Computed values

[rev-vdW-DF2//r²SCAN+rVV10] bare Ge(100) surface with buckled (asymmetric) dimers ordered p(2×2), reaction InMe2* → InMe* + Me* (further dissociation; following InMe3 → InMe2* + Me*; the grafted In is bonded to two Ge of the surface), surface cell area 1.28 nm² (remark: not checked against measurements): activation energy = 0.33 eV, activation energy of the reverse reaction = 0.97 eV